| Formula | Space group | Functional | Result |
|---|---|---|---|
| K6SrO4 | P63mc | DFT (r2SCAN) | mean Bader basin volume (K) 20.8 Å³; mean Bader basin volume (Sr) 17.4 Å³; mean Bader basin volume (O) 21.6 Å³ |
| Ta6W3Ru | P21/m | DFT (r2SCAN) | mean Bader basin volume (Ta) 15.2 Å³; mean Bader basin volume (W) 19.0 Å³; mean Bader basin volume (Ru) 19.3 Å³ |
| YMgRhIr | F-43m | DFT (r2SCAN) | mean Bader basin volume (Y) 13.1 Å³; mean Bader basin volume (Mg) 5.5 Å³; mean Bader basin volume (Rh) 23.4 Å³; mean Bader basin volume (Ir) 27.8 Å³ |
| Sr2ZnBi5 | I4mm | r²SCAN+rVV10 | mean Bader basin volume (Sr) 20.2 Å³; mean Bader basin volume (Zn) 24.6 Å³; mean Bader basin volume (Bi) 36.6 Å³ |
| AgInSnSe4 | I-4 | r²SCAN+rVV10 | mean Bader basin volume (Ag) 23.4 Å³; mean Bader basin volume (In) 21.0 Å³; mean Bader basin volume (Sn) 21.3 Å³; mean Bader basin volume (Se) 32.2 Å³ |
| NiPd6Sb | C2/m | DFT (r2SCAN) | mean Bader basin volume (Ni) 11.5 Å³; mean Bader basin volume (Pd) 15.5 Å³; mean Bader basin volume (Sb) 16.7 Å³ |
| Mg2Hf2Rh3 | R-3m | DFT (r2SCAN) | mean Bader basin volume (Mg) 7.0 Å³; mean Bader basin volume (Hf) 14.5 Å³; mean Bader basin volume (Rh) 27.9 Å³ |
| C11H16N2O5S | P-1 | r²SCAN+rVV10 | mean Bader basin volume (C) 9.3 Å³; mean Bader basin volume (H) 5.5 Å³; mean Bader basin volume (O) 16.4 Å³; mean Bader basin volume (N) 10.0 Å³; mean Bader basin volume (S) 17.4 Å³ |
| ZrO2 | C2/m | DFT (r2SCAN) | mean Bader basin volume (Zr) 10.5 Å³; mean Bader basin volume (O) 17.1 Å³ |
| AgBi2InSe5 | Cmc21 | r²SCAN+rVV10 | mean Bader basin volume (Ag) 22.5 Å³; mean Bader basin volume (Bi) 26.2 Å³; mean Bader basin volume (In) 17.6 Å³; mean Bader basin volume (Se) 30.4 Å³ |
| LaPt2Si2 | P4/nmm | DFT (r2SCAN) | mean Bader basin volume (La) 20.0 Å³; mean Bader basin volume (Pt) 23.1 Å³; mean Bader basin volume (Si) 12.6 Å³ |
| HfTi5C5 | C2/m | DFT (r2SCAN) | mean Bader basin volume (Hf) 10.4 Å³; mean Bader basin volume (Ti) 10.0 Å³; mean Bader basin volume (C) 13.4 Å³ |
| K2Ni2ZrS4 | P-1 | DFT (r2SCAN) | mean Bader basin volume (K) 19.9 Å³; mean Bader basin volume (Ni) 12.3 Å³; mean Bader basin volume (Zr) 12.6 Å³; mean Bader basin volume (S) 26.4 Å³ |
| A15 V3Pd | - | DFT (r2SCAN) | mean Bader basin volume (V) 11.7 Å³; mean Bader basin volume (Pd) 20.3 Å³ |
| Ca2Ti6O11N2 | Cm | DFT (r2SCAN) | mean Bader basin volume (Ca) 13.5 Å³; mean Bader basin volume (Ti) 7.2 Å³; mean Bader basin volume (O) 14.2 Å³; mean Bader basin volume (N) 14.9 Å³ |
| WTeS | F-43m | DFT (r2SCAN) | mean Bader basin volume (W) 14.3 Å³; mean Bader basin volume (Te) 31.0 Å³; mean Bader basin volume (S) 22.7 Å³ |
| BeZnSi2P4 | I-4 | DFT (r2SCAN) | mean Bader basin volume (Be) 2.4 Å³; mean Bader basin volume (Zn) 13.8 Å³; mean Bader basin volume (Si) 8.6 Å³; mean Bader basin volume (P) 27.2 Å³ |
| Nb3VO8 | Cm | r²SCAN+U | mean Bader basin volume (Nb) 9.9 Å³; mean Bader basin volume (V) 9.5 Å³; mean Bader basin volume (O) 14.6 Å³ |
| Mn2GeS4 | Fd-3m | DFT (r2SCAN) | mean Bader basin volume (Mn) 11.0 Å³; mean Bader basin volume (Ge) 14.1 Å³; mean Bader basin volume (S) 24.9 Å³ |
| Ca2NiRh3Sb4 | P-4m2 | DFT (r2SCAN) | mean Bader basin volume (Ca) 14.6 Å³; mean Bader basin volume (Ni) 16.4 Å³; mean Bader basin volume (Rh) 22.6 Å³; mean Bader basin volume (Sb) 24.4 Å³ |
| WNi4Rh | C2/m | DFT (r2SCAN) | mean Bader basin volume (W) 13.6 Å³; mean Bader basin volume (Ni) 10.8 Å³; mean Bader basin volume (Rh) 14.4 Å³ |
| C13H9ClO2 | P-1 | r²SCAN+rVV10 | mean Bader basin volume (C) 10.3 Å³; mean Bader basin volume (H) 6.3 Å³; mean Bader basin volume (O) 15.5 Å³; mean Bader basin volume (Cl) 30.1 Å³ |
| Sc3Ni8Ir | R3m | DFT (r2SCAN) | mean Bader basin volume (Sc) 10.2 Å³; mean Bader basin volume (Ni) 13.1 Å³; mean Bader basin volume (Ir) 20.1 Å³ |
| MgRh2Ga | P4/mmm | DFT (r2SCAN) | mean Bader basin volume (Mg) 4.8 Å³; mean Bader basin volume (Rh) 19.4 Å³; mean Bader basin volume (Ga) 12.0 Å³ |
| Ta2Sn | I4/mmm | DFT (r2SCAN) | mean Bader basin volume (Ta) 18.0 Å³; mean Bader basin volume (Sn) 20.9 Å³ |
| Ca2Pt6GaB | R-3m | DFT (r2SCAN) | mean Bader basin volume (Ca) 13.1 Å³; mean Bader basin volume (Pt) 22.1 Å³; mean Bader basin volume (Ga) 12.9 Å³; mean Bader basin volume (B) 5.2 Å³ |
| Ba2RhCuSb2 | P-6m2 | r²SCAN+rVV10 | mean Bader basin volume (Ba) 28.0 Å³; mean Bader basin volume (Rh) 27.3 Å³; mean Bader basin volume (Cu) 20.7 Å³; mean Bader basin volume (Sb) 34.4 Å³ |
| MnPtZnGa | I-4m2 | DFT (r2SCAN) | mean Bader basin volume (Mn) 11.3 Å³; mean Bader basin volume (Pt) 21.0 Å³; mean Bader basin volume (Zn) 11.9 Å³; mean Bader basin volume (Ga) 13.2 Å³ |
| Ca5Ag2Sn5 | C2/m | DFT (r2SCAN) | mean Bader basin volume (Ca) 15.6 Å³; mean Bader basin volume (Ag) 26.7 Å³; mean Bader basin volume (Sn) 38.5 Å³ |
| YV2Ru2 | I4/mmm | DFT (r2SCAN) | mean Bader basin volume (Y) 15.5 Å³; mean Bader basin volume (V) 11.7 Å³; mean Bader basin volume (Ru) 24.5 Å³ |
| Mg4HfPt5 | P4/mmm | DFT (r2SCAN) | mean Bader basin volume (Mg) 5.2 Å³; mean Bader basin volume (Hf) 12.2 Å³; mean Bader basin volume (Pt) 25.7 Å³ |
| Sc3MgGa | Cmcm | DFT (r2SCAN) | mean Bader basin volume (Sc) 16.3 Å³; mean Bader basin volume (Mg) 15.8 Å³; mean Bader basin volume (Ga) 39.0 Å³ |